Computed values

Task: estimate the transition-state theory on rev-vdW-DF2//r2SCAN+rVV10 result for the etch step (*Si)3SiF + HCl(g) → (*Si)2SiClF + *SiH (HCl breaking the Si-Si back bond) on Si(111), with one F on each top Si atom (1.15 nm² cell) (remark: r2SCAN+rVV10 missed its lab check on barriers).
Answer: common logarithm of the rate in s⁻¹ per empty site for crossing the barrier from the gas at 1 Torr and 25 °C -23.0, common logarithm of the rate in s⁻¹ per empty site for crossing the barrier from the gas at 1 Torr and 250 °C -11.8 and common logarithm of the rate in s⁻¹ per empty site for crossing the barrier from the gas at 1 Torr and 600 °C -5.7